| Compound | Space group | Theory | Result |
|---|---|---|---|
| Cd2S3Sn | P-3m1 | LDA | G_VRH 34.34 GPa; Hill Young's modulus E_H 90.61 GPa; C11 129.5 GPa; C12 59.97 GPa; C13 64.22 GPa; C33 116.2 GPa |
| AsKSSe | Cc | PBE0 | G_VRH 3.86 GPa; Hill Young's modulus E_H 10.35 GPa; ν_H 0.340; longitudinal sound speed in the polycrystalline material 2.372 km s⁻¹; aggregate shear-wave velocity V_S 1.169 km s⁻¹; Debye temperature from elastic wave velocities 121.8 K |
| CaNi2Zr2 | I4/mmm | PET-OMat-S (machine-learned potential) | G_VRH 33.32 GPa; Hill Young's modulus E_H 88.29 GPa; C11 134.9 GPa; C12 62.64 GPa; C13 68.45 GPa; C33 96.33 GPa |
| ordered Mg0.5Cd0.5S | I-42d | PET-OMAD-S (machine-learned potential) | G_VRH 16.61 GPa; Hill Young's modulus E_H 45.48 GPa; C11 69.99 GPa; C12 51.64 GPa; C13 51.90 GPa; C33 71.36 GPa |
| Cd2HgSe4Zn | P-4m2 | PET-MAD-S 1.6 (machine-learned potential) | G_VRH 18.23 GPa; Hill Young's modulus E_H 48.81 GPa; C11 77.66 GPa; C12 28.04 GPa; C13 43.77 GPa; C33 68.15 GPa |
| Ga2Al2N3P | Pmm2 | PET-OMAD-S (machine-learned potential) | G_VRH 72.10 GPa; Hill Young's modulus E_H 185.9 GPa; ν_H 0.289; Vickers hardness (empirical model) 10.89 GPa; longitudinal sound speed in the polycrystalline material 7.493 km s⁻¹; aggregate shear-wave velocity V_S 4.081 km s⁻¹ |
| As2PdPtSr2 | Pc | MACE-MPA-0 (machine-learned potential) | G_VRH 27.96 GPa; Hill Young's modulus E_H 73.26 GPa; ω_max(Γ) of the simulation cell 186.3 cm⁻¹; mixing energy relative to SrPtAs and SrPdAs in the I41md structure -5.170 meV per atom; ν_H 0.310; longitudinal sound speed in the polycrystalline material 3.744 km s⁻¹ |
| I6PtSe2 | P-1 | rVV10 | G_VRH 7.02 GPa; Hill Young's modulus E_H 18.48 GPa; ν_H 0.317 |